| formula | symmetry | system | method | remark | result |
|---|---|---|---|---|---|
| B at the coincidence-lattice interface between Ir(111) and Si-terminated 3C-SiC(111) | - | one solute atom per 0.77 nm², matched at 4:3 surface cells, rotated by 30°, SiC strained by 1.9% and 1.9% | r2SCAN | not checked against measurements; an idealized interface, with no sites tried inside the SiC; the conductor would break within itself first; includes a transfer of charge that parted faces wouldn't have | E_seg,FS (interstitial site in bulk Ir, solute on the SiC fracture surface, negative if favourable) -1.36 eV |
| Si(100)-(2×1), with one Cl on each dimer atom | - | surface Si atom (bonded to 3 Si, and to Cl of the adsorbate; 3.1 Å below the adsorbate-free surface's top heavy atom) beside reacted ClF3 (split into Cl (on Si) and 3 × F (on Si)), coverage 0.85 per nm² | r2SCAN+rVV10 | other products may be lower | minimum Si–Si bond length 2.34 Å; largest bond length d(Si–Si) 2.42 Å; bond length between surface Si and adsorbate Cl 2.09 Å |
| polar orthorhombic (Pca21) Hf0.5Zr0.5O2 with Ti on 6.25% of the cation sites | - | clamped to the polar phase's (001) plane at 0% biaxial strain, in its own lowest orientation, one quasi-random Hf15Zr15Ti2O64 cell | r2SCAN+rVV10 | - | mean q_B(Ti) 2.36 e; mean q_B(Hf) 2.73 e; mean q_B(Zr) 2.69 e; mean q_B(O) -1.34 e |
| melt-quenched amorphous InGaZnO4 (quench rate 270 K/ps) | - | O atom (bonded to 2 In and 2 Zn; 3.30 Å from the defect) at an O vacancy holding one H (charge +1; as H on metal; the missing O was bonded to 2 In, 1 Ga and 1 Zn; nearest metals Ga at 1.8 Å, Zn at 2.2 Å, In at 2.6 Å, In at 2.8 Å and Ga at 3.3 Å) | HSE06 on r2SCAN geometries | such values missed their lab check; a learned potential made the glass | ¹⁷O C_Q -4.93 MHz |
| step in which adsorbed CH2CN and adsorbed O react to give adsorbed CHCN and adsorbed OH on W(110) | - | - | rev-vdW-DF2 | not checked against measurements | ΔE_rxn (species adsorbed separately) 1.02 eV |
| Mo(C6H6) adsorbed on Mo(110) | - | - | r2SCAN+rVV10//rev-vdW-DF2 | the same calculation in rev-vdW-DF2 missed its lab check | ΔE_f (vs. Mo(s), CH4(g), H2(g)) 5.63 eV |
| graphite(0001) | - | one impact of a neutral 42 eV Ar atom, incident along the normal, aimed at a point 0.1 Å from the middle of the widest gap between the top atoms, on a line that passes 1.32 Å from C at the top and 1.36 Å from C at the top, slab at 0 K | r2SCAN molecular dynamics | not checked against measurements; one trajectory, not a mean | Ar reflection angle (from the surface normal) 4 °; lab-frame scattering angle of reflected Ar w.r.t. its incident direction 176 ° |
| gallium mononitride (GaN) | P63mc | wurtzite structure, in shear on (10-10) along [-12-10], other stresses relaxed | r2SCAN | - | strain perpendicular to the slip plane at a shear strain of 21% 2.5 %; strain perpendicular to the slip plane at a shear strain of 24.5% 3.1 %; strain perpendicular to the slip plane at a shear strain of 28% 3.7 %; strain perpendicular to the slip plane at a shear strain of 31.5% 4.1 % |
| gaseous ZnMe(NSi2H6) | - | NSi2H6: disilylamido | PBE0-D3(BJ) | - | r(Zn-C) between the central atom and the ligand 1.907 Å; r(Zn-N) between the central atom and the ligand 1.832 Å; IAO charge on the central Zn 1.26 e; net atomic charge of the central zinc atom by Bader partitioning 0.94 e |
| (100)-oriented orthorhombic Hf0.5Zr0.5O2 on amorphous SiO2 | - | mean line of the regular Si atoms inside the amorphous SiO2 in a stack | PBEsol ΔSCF on HSE06 geometries | one small model of the interface; the alloy is an ordered stand-in | core-level Si 2p binding energy (from the valence band maximum of orthorhombic Hf0.5Zr0.5O2, calibrated to one measured line) 100.90 eV |
| an extra Cu atom in amorphous Ni50Ta50 | - | relaxed from the largest voids, mean over sites | RPBE on r2SCAN geometries | not checked against measurements; a learned potential made the glass | dissolution energy relative to bulk Cu 0.66 eV |
| clean Si(001)-(2×1) with one top-layer Ga neighbour that is not bonded to the reaction site, at the nearest like site | - | reaction SiH4(g) → SiH3* + H* (dissociative adsorption) at the two atoms of one dimer (bare Si and bare Si), 2.36 nm² cell | HSE06-D3(BJ)//r2SCAN+rVV10 | r2SCAN+rVV10 missed its lab check on barriers | E_a (relative to the adsorbed state) 0.38 eV; TS energy vs. separated reactants -0.19 eV; backward reaction barrier 2.17 eV; overall energy barrier (largest rise from any state to a later one) 0.38 eV |
| Ge–S bond cleavage in GeH2(OH)-SGeH3 (a cluster model of GeS2) by OH⁻ in aqueous solution | - | 3 further explicit waters, etchant at 1 mol/L, associative path | PBE0-D3(BJ)/SMD//B3LYP-D4 | this method missed its lab check; the change with temperature is unreliable | log10 of the Eyring rate constant per bond (s⁻¹) at 80 °C and 1 M etchant 4.2 |
| the gas-phase reaction Si(CH3)2(N(CH3)2)2 + cyclo[NHSiH2NHSiH2] → Si(CH3)2(N(CH3)2)(NHSiH2NHSiH2N(CH3)2) | - | second reactant: a molecular model of a silazane ring of two Si; surface modeled: silicon nitride | ωB97X-D3(BJ) | - | silicon–nitrogen distance across the broken bond in the product 5.22 Å; MBO(Si···N) for the cleaved bond in the product 0.00; Si-N distance (shorter new bond in the product) 1.71 Å; Si-N Mayer bond order (shorter new bond in the product) 1.17; Si-N distance (longer new bond in the product) 1.73 Å; Si-N Mayer bond order (longer new bond in the product) 1.10 |
| fluorinated α-Al2O3(0001) with 15.3 F/nm² | - | ligand transfer F* + HCl → Cl* + HF, which hands Cl to a top Al atom (originally bonded to 3 O and 3 F), 1.37 nm² cell | r2SCAN+rVV10 | - | ΔE_ZPE for the barrier measured from the adsorbed state 0.06 eV; difference in zero-point vibrational energy between the transition state and the separated reactants 0.08 eV; ΔZPE of adsorption before reaction 0.03 eV; zero-point contribution to the reaction energy with reactants and products both at infinite separation 0.03 eV |
| gaseous SnF2Br | - | name: bromodifluorotin | binary-encounter-Bethe (BEB) theory on Hartree-Fock orbitals with an ωB97M-V threshold | not checked against measurements | total electron ionization cross section at 100 eV 8.29 Å²; total electron ionization cross section at 200 eV 6.81 Å²; total electron ionization cross section at 500 eV 4.14 Å²; total electron ionization cross section at 1000 eV 2.55 Å² |
| the gas-phase reaction SiH3N(CH3)2 → HN(CH3)2 + SiH2 | - | - | transition-state theory on r2SCAN-D4//PBE0-D3(BJ) with Lindemann falloff | the same calculation in ωB97M-V missed its lab check on main-group rates; the saddle lies below the separated products | log10(k/s⁻¹) at 300 °C and 100 Pa N2 -10.1 |
| hydroxylated m-ZrO2(-111) slab carrying 4.5 bridging OH per nm² | - | reaction O-H* + MoCl5 → O-MoCl4* + HCl at a full inhibitor layer of acetylacetone (enol) (bound by Hacac + OH* → C5H7O2* + H2O; 3.0 per nm²), 1.33 nm² cell | HSE06-D3(BJ)//r2SCAN+rVV10 | not checked against measurements; an unconfirmed saddle; the adsorbed precursor is ionized, so this holds only at about one per cell | activation energy E_a referenced to the adsorbed state 1.71 eV |
| HF-induced splitting of SiF3-SnH3 (SiGeSn model cluster) at its Si–Sn bond under aqueous conditions | - | 3 further explicit waters, etchant at 1 mol/L, associative path | ωB97M-V/SMD//B3LYP-D4 | this method missed its lab check; no saddle was found, so a constrained structure stands in for it | electronic energy of the third transition state relative to the separated reactants (Si-O forms and H transfer) 3.4 kJ/mol |
| non-crystalline In–Ga–Zn oxide with [In]:[Ga]:[Zn] = 3:1:2 | - | O atom (bonded to 1 In, 1 Ga and 2 Zn; 2.85 Å from the defect) at interstitial H (charge -1; as H on metal; nearest metals Zn at 1.8 Å, In at 1.9 Å, In at 2.8 Å, Zn at 3.1 Å and Ga at 3.3 Å) | HSE06 on r2SCAN geometries | such values missed their lab check; a learned potential made the glass; usually not the lowest form at this charge | ¹⁷O C_Q 2.84 MHz |
| the gas-phase protolysis SiHCl3 + HCOOH → SiCl3OCHO + H2 | - | - | ωB97X-D3(BJ) | - | ΔS‡(298 K, 1 bar) relative to separated reactants on the singlet surface -160.2 J/(mol K); zero-point energy of the singlet transition state relative to the separated reactants -4.0 kJ mol⁻¹ |
| reaction 3 Ir(acac)(CO)2(g) + 10 SiH3Cl(g) → Ir3Si5(s) + 3 CH3C(O)CHCCH2(g) + 5 SiCl2(g) + 3/2 CO2(g) + 9/2 CO(g) + 15 H2(g) + 3/2 H2O(g) | - | acac: acetylacetonate | optB88-vdW//rev-vdW-DF2 | this method missed its lab check, putting depositions too far uphill | reaction energy (electronic) 9.59 eV; ΔG at 200 °C with each gas at 1 bar -2.74 eV; ΔG at 300 °C with each gas at 1 bar -5.02 eV; ΔG at 400 °C with each gas at 1 bar -7.31 eV |
| amorphous ternary oxide containing indium and zinc in a mole ratio of 1 to 5 | - | Zn atom (bonded to 4 O; 2.07 Å from the defect) at an O vacancy (charge +2; the missing O was bonded to 4 Zn; nearest metals Zn at 1.9 Å, Zn at 2.0 Å, Zn at 2.1 Å, Zn at 2.5 Å and Zn at 2.9 Å) | LAK on r2SCAN geometries | such values missed their lab check; a learned potential made the glass | ⁶⁷Zn NMR quadrupolar coupling parameter C_Q 27.1 MHz |
| ZrGeSb | P4/nmm | r2SCAN structure | r2SCAN + SOC | - | specific Sharvin conductance, (001) plane 0.210 ×10¹⁵ S/m²; specific Sharvin conductance, (100) plane 0.504 ×10¹⁵ S/m²; specific Sharvin conductance, (110) plane 0.431 ×10¹⁵ S/m²; specific Sharvin conductance, (101) plane 0.466 ×10¹⁵ S/m²; specific Sharvin conductance, (111) plane 0.422 ×10¹⁵ S/m² |
| YAl3 | P63/mmc | V_Y defect | r2SCAN + transition-state theory with r2SCAN vibrations | this method missed its lab check on diffusion in compounds; a lower path may exist; an unusually large prefactor, for which the harmonic approximation is untested | log₁₀ of the defect's own diffusivity parallel to c (cm²/s, not multiplied by defect concentration) at 300 °C -31.5 |
| Ge(100)-p(2×2) + 9.4 O/nm², adsorbed on the bare buckled-dimer surface | - | reaction O(g) → O(surface), 1.28 nm² cell | rev-vdW-DF2//r2SCAN+rVV10 | r2SCAN+rVV10 missed its lab check on metals; a rebuilt layer, which a real surface needn't reach | average reaction energy from zero to this coverage -5.78 eV |
| single gas-phase pair of neutral Ti and Rh atoms | - | lowest electronic state found, positive if the Rh end is positive | scalar-relativistic r2SCAN | - | permanent dipole moment (PDM) at R = 0.25 Å 0.98 D; permanent dipole moment (PDM) at R = 0.3 Å 0.62 D; permanent dipole moment (PDM) at R = 0.35 Å -0.63 D; permanent dipole moment (PDM) at R = 0.4 Å -2.65 D; permanent dipole moment (PDM) at R = 0.45 Å -4.38 D; permanent dipole moment (PDM) at R = 0.5 Å -3.26 D |
| zinc-blende GeSi | F-43m | Sn on Ge's site, ordered model, neutral, 1e20 defects/cm³ | r2SCAN + T-matrix and Boltzmann transport | this method missed its lab check; the real, disordered material conducts heat much less well | lattice contribution to the thermal conductivity at 200 K 102 W m⁻¹ K⁻¹; lattice contribution to the thermal conductivity at 400 K 56.5 W m⁻¹ K⁻¹; lattice contribution to the thermal conductivity at 600 K 40.6 W m⁻¹ K⁻¹ |
| reaction acac* → CH3C(CH)O* + CH3CO* on Ir(211) | - | acac: acetylacetonate | rev-vdW-DF2 | this method missed its lab check | E_TS − E_IS, with the adsorbed reactant as initial state 0.65 eV |
| magnesium monoxide (MgO) | - | P_Mg defect, charge +1, no free-carrier scattering, 1e20 defects/cm³ | HSE06 (partly with r2SCAN force constants) + T-matrix and Boltzmann transport | the same calculation in r2SCAN missed its lab check on dopants that give free carriers; the defect's scattering is probably a little low | average inverse relaxation time for phonon-defect scattering at 2 THz (force-constant change ΔK only) 0.91 ns⁻¹; average inverse relaxation time for phonon-defect scattering at 3 THz (force-constant change ΔK only) 4.6 ns⁻¹; average inverse relaxation time for phonon-defect scattering at 4 THz (force-constant change ΔK only) 14 ns⁻¹; average inverse relaxation time for phonon-defect scattering at 6 THz (force-constant change ΔK only) 120 ns⁻¹; average inverse relaxation time for phonon-defect scattering at 8 THz (force-constant change ΔK only) 150 ns⁻¹; average inverse relaxation time for phonon-defect scattering at 12 THz (force-constant change ΔK only) 190 ns⁻¹ |
| fragmentation of gaseous Cr(PF3)2 into Cr(PF3) and PF3⁻ upon electron capture | - | - | B2GP-PLYP-D3(BJ)//ωB97X-D3(BJ) | not checked against measurements; spin-contaminated | 0 K thermochemical threshold energy 0.58 eV |
| SiO2 (amorphous, surface OH: 4.1 nm⁻²) | - | band of the Si-O stretch of OH bonded to Si (mixed with the motion of the slab's own bonds; one mode per cell) at the reacting site after the step O-H* + SiMe3Cl → O-SiMe2Cl* + CH4, 1.5 nm² cell | PBEsol | not checked against measurements; one small patch, and a learned potential made the glass; the product may have lower forms; less sure, as it couples to atoms that were held; rough, from few k-points | IR band intensity per simulation cell (sum over both field directions parallel to the surface) 310 km/mol |